Calculated properties

With r2SCAN, we obtain for the praseodymium ruthenium phosphide PrRu₂P₂ in I4/mmm, #139 a bulk modulus of 122 GPa.
With HSE06, we obtain for defect chalcopyrite cadmium selenogallate a calculated smallest direct gap of 2.38 eV, a ρ_calc of 5.11 g/cc and an energy above the convex hull of competing phases of -20 meV/atom. As measured, CdGa2Se4 (I-4) has a smallest direct gap of 2.32 eV (thiogallate, 300 K, allowed transition, optical) and a density of 5.32 g/cm³ (defect chalcopyrite).
With r2SCAN, we obtain for the calcium lanthanum rhenium carbide CaLaReC₂ in Pnma, #62 an atomic volume of 18.8 Å^3/atom.
With r2SCAN, we obtain for YRhGa intermetallic in Pnma, #62 an E_f of -0.94 eV per atom.
With r2SCAN, we obtain for Sr3RuN3 in P63/m an atomic volume of 19.8 Å^3/atom.
Calculations on AuAl5Po8 in P-42m with r2SCAN+rVV10 yield a total magnetic moment per atom of 0.00 Bohr magnetons per atom.
With r2SCAN+U, we obtain for PdCr2O4 in I41/amd a ρ_calc of 5.90 g/cc, an energy above the convex hull of competing phases of 192 meV/atom and a density of states at the Fermi energy of 0.26 per eV per atom.
With r2SCAN+rVV10, we obtain for PbNiO3 in R3c a total magnetic moment per atom of 0.00 Bohr magnetons per atom.
Calculations on Cs3Ti2Br9 in P63/mmc with r2SCAN+U+rVV10 yield an E_f of -1.78 eV per atom. In experiments on it, the formation enthalpy is -623 kcal/mol.
Calculations on Rh2Si in Pnma with PBE yield a total magnetic moment per atom of 0.00 Bohr magnetons per atom.
With HSE06, we obtain for the thallium iron fluoride TlFeF₆ in R3̄, #148 a calculated bandgap of 4.26 eV.
Calculations on the cesium chromium bromide CsCr₂Br₇ in Fdd2, #43 with PBE yield an atomic volume of 31.8 Å^3/atom.
With r2SCAN, we obtain for Rb2Hg3F9 in P-3m1 a G of 17 GPa and a Young's modulus E of 46 GPa.
Calculations on the rubidium copper iodide RbCuI₂ in I4̄m2, #119 with r2SCAN yield an E_f of -0.93 eV per atom.
With r2SCAN, we obtain for MoFeCo₄Ga₂ intermetallic in I4₁/amd, #141 a total magnetic moment per atom of 1.00 Bohr magnetons per atom.
Calculations on TiV₆Os intermetallic in Pm3̄, #200 with r2SCAN yield a calculated bandgap of 0.00 eV.
Calculations on PaB12 in Fm-3m (compare: mixture) with PBEsol against the same mixture yield a ΔE vs. competing-phase mixture (PBEsol) of -62 meV/atom.
Calculations on ThMnAl in Amm2 with r2SCAN yield a largest atom-resolved magnetic moment of 3.79 μB, a saturation magnetic polarisation J_s of 0.01 T, an absolute DOS spin polarization at E_F of 8 % and an energy gain of the FM state over the most stable alternative spin configuration of -72 meV per magnetic atom.
Calculations on CaGdZr3N5 in R3m with r2SCAN yield a bulk modulus of 203 GPa.
Calculations on V₂NiAl₇ intermetallic in I4/mmm, #139 with r2SCAN yield a bulk modulus of 137 GPa.
Calculations on Sr2CuO3 in Pmmm with r2SCAN linear response yield a spin-wave bandwidth (linear response) of 419 meV, a linear-response Curie–Weiss temperature Θ_CW of -298 K, a spin-wave velocity v_sw from linear-response theory of 216.3 km/s and a mean-field Néel temperature T_N from linear-response theory of 428 K.
With r2SCAN, we obtain for LiIr(SO₄)₂ in C2/m, #12 a total magnetic moment per atom of 0.00 Bohr magnetons per atom.
With HSE06, we obtain for the rubidium osmium arsenide Rb₂OsAs₂ in Ibam, #72 a calculated bandgap of 0.00 eV.
With r2SCAN, we obtain for the yttrium bismuth fluoride Y₄Bi₂F in I4/mmm, #139 an E_f of -1.25 eV per atom.